Simulation summary

- C$_{14}$H$_{38}$N$_{4}$NiO$_{10}$ (space group P$\bar{1}$, no. 2): r2SCAN+rVV10 Pugh's ratio B/G 3.10, P-wave velocity V$_{P}$ 4.20 km/s, transverse elastic wave velocity v$_{t}$ 1.99 km/s, Debye velocity 2.24 km/s, characteristic Debye temperature Θ 337 K, κ$_{ph}$,min 1.2 W m⁻¹ K⁻¹
- BaSr$_{2}$CaS$_{4}$ (space group P2/m, no. 10): r2SCAN+rVV10 Pugh's ratio B/G 1.58, P-wave velocity V$_{P}$ 5.22 km/s, transverse elastic wave velocity v$_{t}$ 3.06 km/s, Debye velocity 3.39 km/s, characteristic Debye temperature Θ 334 K, κ$_{ph}$,min 0.69 W m⁻¹ K⁻¹
- C$_{8}$H$_{12}$O$_{2}$ (space group P$\bar{1}$, no. 2): r2SCAN+rVV10 Pugh's ratio B/G 1.97, P-wave velocity V$_{P}$ 3.86 km/s, transverse elastic wave velocity v$_{t}$ 2.13 km/s, Debye velocity 2.37 km/s, characteristic Debye temperature Θ 354 K, κ$_{ph}$,min 1.1 W m⁻¹ K⁻¹
- ZrTe$_{2}$ (space group P6$_{3}$mc, no. 186): r2SCAN+rVV10 (remark: metallic, and in good metals electrons carry most of the heat) Pugh's ratio B/G 1.67, P-wave velocity V$_{P}$ 2.77 km/s, transverse elastic wave velocity v$_{t}$ 1.60 km/s, Debye velocity 1.77 km/s, characteristic Debye temperature Θ 167 K, κ$_{ph}$,min 0.33 W m⁻¹ K⁻¹
- monoclinic Li$_{2}$SnO$_{3}$ (space group C2/c, no. 15): DFT (r2SCAN) Pugh's ratio B/G 1.70, P-wave velocity V$_{P}$ 5.92 km/s, transverse elastic wave velocity v$_{t}$ 3.40 km/s, Debye velocity 3.78 km/s, characteristic Debye temperature Θ 523 K, κ$_{ph}$,min 1.5 W m⁻¹ K⁻¹
- Ba$_{3}$LaY$_{2}$Te$_{6}$ (space group C2/m, no. 12): r2SCAN+rVV10 (remark: metallic, and in good metals electrons carry most of the heat) Pugh's ratio B/G 1.83, P-wave velocity V$_{P}$ 3.75 km/s, transverse elastic wave velocity v$_{t}$ 2.11 km/s, Debye velocity 2.35 km/s, characteristic Debye temperature Θ 212 K, κ$_{ph}$,min 0.41 W m⁻¹ K⁻¹
- Ni$_{5}$Ir$_{3}$ (space group Cmmm, no. 65): DFT (r2SCAN) (remark: metallic, and in good metals electrons carry most of the heat) Pugh's ratio B/G 2.16, P-wave velocity V$_{P}$ 5.28 km/s, transverse elastic wave velocity v$_{t}$ 2.82 km/s, Debye velocity 3.15 km/s, characteristic Debye temperature Θ 410 K, κ$_{ph}$,min 1.2 W m⁻¹ K⁻¹
- ZnMnIn$_{4}$Se$_{8}$ (space group P$\bar{4}$, no. 81): r2SCAN+rVV10 Pugh's ratio B/G 1.99, P-wave velocity V$_{P}$ 3.38 km/s, transverse elastic wave velocity v$_{t}$ 1.85 km/s, Debye velocity 2.07 km/s, characteristic Debye temperature Θ 205 K, κ$_{ph}$,min 0.44 W m⁻¹ K⁻¹
- Ca$_{4}$Ta$_{6}$O$_{19}$ (space group I23, no. 197): DFT (r2SCAN) Pugh's ratio B/G 3.10, P-wave velocity V$_{P}$ 4.76 km/s, transverse elastic wave velocity v$_{t}$ 2.26 km/s, Debye velocity 2.54 km/s, characteristic Debye temperature Θ 316 K, κ$_{ph}$,min 0.90 W m⁻¹ K⁻¹
- MnTi$_{5}$Se$_{10}$ (space group P$\bar{1}$, no. 2): DFT (r2SCAN) Pugh's ratio B/G 1.39, P-wave velocity V$_{P}$ 4.07 km/s, transverse elastic wave velocity v$_{t}$ 2.47 km/s, Debye velocity 2.73 km/s, characteristic Debye temperature Θ 291 K, κ$_{ph}$,min 0.64 W m⁻¹ K⁻¹
- CaPtTeO$_{6}$ (space group P$\bar{3}$1c, no. 163): DFT (r2SCAN) Pugh's ratio B/G 2.04, P-wave velocity V$_{P}$ 5.41 km/s, transverse elastic wave velocity v$_{t}$ 2.95 km/s, Debye velocity 3.29 km/s, characteristic Debye temperature Θ 415 K, κ$_{ph}$,min 1.1 W m⁻¹ K⁻¹
- BaCaAu$_{4}$In$_{2}$ (space group R$\bar{3}$m, no. 166): DFT (r2SCAN) (remark: metallic, and in good metals electrons carry most of the heat) Pugh's ratio B/G 2.58, P-wave velocity V$_{P}$ 2.78 km/s, transverse elastic wave velocity v$_{t}$ 1.41 km/s, Debye velocity 1.58 km/s, characteristic Debye temperature Θ 161 K, κ$_{ph}$,min 0.36 W m⁻¹ K⁻¹
- C3H9Al3NO14P3 (space group Cc): r2SCAN+rVV10 Pugh's ratio B/G 1.45, P-wave velocity V$_{P}$ 6.01 km/s, transverse elastic wave velocity v$_{t}$ 3.60 km/s, Debye velocity 3.98 km/s, characteristic Debye temperature Θ 544 K, κ$_{ph}$,min 1.5 W m⁻¹ K⁻¹
- CaIrAl (space group Pnma, no. 62): DFT (r2SCAN) (remark: metallic, and in good metals electrons carry most of the heat) Pugh's ratio B/G 2.95, P-wave velocity V$_{P}$ 4.39 km/s, transverse elastic wave velocity v$_{t}$ 2.12 km/s, Debye velocity 2.38 km/s, characteristic Debye temperature Θ 265 K, κ$_{ph}$,min 0.67 W m⁻¹ K⁻¹
- YbAuCd (space group Pnma, no. 62): DFT (r2SCAN) (remark: metallic, and in good metals electrons carry most of the heat) Pugh's ratio B/G 2.76, P-wave velocity V$_{P}$ 2.99 km/s, transverse elastic wave velocity v$_{t}$ 1.48 km/s, Debye velocity 1.66 km/s, characteristic Debye temperature Θ 174 K, κ$_{ph}$,min 0.41 W m⁻¹ K⁻¹
- Cs$_{2}$Al$_{2}$O(PO$_{4}$)$_{2}$ (space group P$\bar{1}$, no. 2): DFT (r2SCAN) Pugh's ratio B/G 1.58, P-wave velocity V$_{P}$ 4.11 km/s, transverse elastic wave velocity v$_{t}$ 2.41 km/s, Debye velocity 2.67 km/s, characteristic Debye temperature Θ 310 K, κ$_{ph}$,min 0.76 W m⁻¹ K⁻¹
- LaAgAl (space group Imm2, no. 44): DFT (r2SCAN) (remark: metallic, and in good metals electrons carry most of the heat) Pugh's ratio B/G 2.31, P-wave velocity V$_{P}$ 3.97 km/s, transverse elastic wave velocity v$_{t}$ 2.08 km/s, Debye velocity 2.33 km/s, characteristic Debye temperature Θ 240 K, κ$_{ph}$,min 0.54 W m⁻¹ K⁻¹
- ZnV$_{2}$O$_{4}$ (space group I4$_{1}$/a, no. 88): r2SCAN+U Pugh's ratio B/G 2.62, P-wave velocity V$_{P}$ 7.41 km/s, transverse elastic wave velocity v$_{t}$ 3.73 km/s, Debye velocity 4.18 km/s, characteristic Debye temperature Θ 566 K, κ$_{ph}$,min 1.7 W m⁻¹ K⁻¹
- C$_{6}$H$_{4}$N$_{2}$O$_{7}$ (space group P2$_{1}$, no. 4): r2SCAN+rVV10 Pugh's ratio B/G 2.21, P-wave velocity V$_{P}$ 4.09 km/s, transverse elastic wave velocity v$_{t}$ 2.17 km/s, Debye velocity 2.43 km/s, characteristic Debye temperature Θ 345 K, κ$_{ph}$,min 1.1 W m⁻¹ K⁻¹
- K7Nb(SO4)6 (space group R-3): DFT (r2SCAN) Pugh's ratio B/G 1.82, P-wave velocity V$_{P}$ 4.30 km/s, transverse elastic wave velocity v$_{t}$ 2.42 km/s, Debye velocity 2.69 km/s, characteristic Debye temperature Θ 316 K, κ$_{ph}$,min 0.79 W m⁻¹ K⁻¹
- RbMgRhF$_{6}$ (space group Imma, no. 74): DFT (r2SCAN) Pugh's ratio B/G 1.56, P-wave velocity V$_{P}$ 4.82 km/s, transverse elastic wave velocity v$_{t}$ 2.83 km/s, Debye velocity 3.14 km/s, characteristic Debye temperature Θ 378 K, κ$_{ph}$,min 0.95 W m⁻¹ K⁻¹
- dravite tourmaline NaMg$_{3}$Al$_{6}$Si$_{6}$O$_{18}$(BO$_{3}$)$_{3}$(OH)$_{4}$: DFT (r2SCAN) Pugh's ratio B/G 1.57, P-wave velocity V$_{P}$ 8.86 km/s, transverse elastic wave velocity v$_{t}$ 5.20 km/s, Debye velocity 5.76 km/s, characteristic Debye temperature Θ 802 K, κ$_{ph}$,min 2.3 W m⁻¹ K⁻¹
- MgFe$_{4}$Sn$_{6}$ (space group I$\bar{4}$2m, no. 121): DFT (r2SCAN) (remark: metallic, and in good metals electrons carry most of the heat) Pugh's ratio B/G 1.76, P-wave velocity V$_{P}$ 4.17 km/s, transverse elastic wave velocity v$_{t}$ 2.37 km/s, Debye velocity 2.64 km/s, characteristic Debye temperature Θ 290 K, κ$_{ph}$,min 0.68 W m⁻¹ K⁻¹
- Na$_{2}$UO$_{4}$ (space group Cmmm, no. 65): DFT (r2SCAN) Pugh's ratio B/G 1.59, P-wave velocity V$_{P}$ 4.00 km/s, transverse elastic wave velocity v$_{t}$ 2.34 km/s, Debye velocity 2.59 km/s, characteristic Debye temperature Θ 305 K, κ$_{ph}$,min 0.76 W m⁻¹ K⁻¹